{"formula": "GaAl4Sb5", "sg": "I-4m2", "xc": "DFT-LDA", "me* [mₑ]": 0.16}
{"formula": "Na2InI3", "sg": "Immm", "xc": "TASK", "remark": "doubtful", "me* [mₑ]": 0.35}
{"formula": "TiSiO4", "sg": "Pmc21", "xc": "r2SCAN meta-GGA", "me* [mₑ]": 1.84}
{"formula": "CdAsO2Cl", "sg": "P2_1/m", "xc": "OFR2", "me* [mₑ]": 0.78}
{"formula": "Sr4MgCdP2As2", "sg": "Pm", "xc": "TASK", "me* [mₑ]": 0.33}
{"formula": "BeMgSnSiP4", "sg": "I-4", "xc": "GGA-PBEsol", "me* [mₑ]": 0.29}
{"formula": "LiScPtSn", "sg": "F-43m", "xc": "AM05", "me* [mₑ]": 1.67}
{"formula": "Ca2SbH", "sg": "P4/nmm", "xc": "DFT-LDA", "remark": "doubtful: the gap is so narrow that the bands may be inverted", "me* [mₑ]": 0.48}
{"formula": "InGa4N5", "sg": "Imm2", "xc": "HLE16", "me* [mₑ]": 0.18}
{"formula": "CaMo2O4", "sg": "I41/amd", "xc": "r2SCAN meta-GGA", "me* [mₑ]": 0.69}
{"formula": "KLiGeF6", "sg": "P312", "xc": "SOGGA11", "me* [mₑ]": 0.75}
{"formula": "KNaCa2I2Br4", "sg": "Amm2", "xc": "DFT-LDA", "me* [mₑ]": 0.32}